DFT results

(10$\bar{1}$1) grain boundary in ruthenium with oxygen replacing the host atom at the compressed site; r2SCAN (CP2K, on a learned potential's structure); specific resistance: 0.5365 fΩ m²
(10$\bar{1}$1) grain boundary in Ru with a vacancy at the tight site in a 6-fold supercell; LDA (SIESTA, unrelaxed, basis: double-ζ polarised, transmission mesh ang: 130); specific resistance: 0.4119 fΩ m²
a Σ5 twist (100) grain boundary in Mo with its tight atom taken out; LDA (SIESTA, on a learned potential's structure, single-ζ); specific resistance: 1.165 fΩ m²
Σ11(113) grain boundary in Cu with substitutional S at the loose site; LDA (SIESTA, on a learned potential's structure, basis: double-ζ polarised); specific resistance: 1.004 fΩ m²
Σ = 7 (123) CSL boundary in rhodium with H in interstice 1, S in interstice 3, the loose-site Rh atom replaced by H and the tight-site Rh atom replaced by P; r2SCAN (CP2K, on a learned potential's structure); specific resistance: 0.8314 fΩ m²
Σ5(310) boundary in Mo with co-segregated P (interstitial position 1) and Cl (open substitutional position); r2SCAN (CP2K, on a learned potential's structure); specific resistance: 1.371 fΩ m²
Mo Σ5(210) grain boundary with S at interstitial site 1; r2SCAN (CP2K, on a learned potential's structure); specific resistance: 1.235 fΩ m²
Σ19(331) grain boundary in Ir with P at interstitial site 1; LDA (SIESTA, unrelaxed, basis: double-ζ polarised); specific resistance: 0.7194 fΩ m²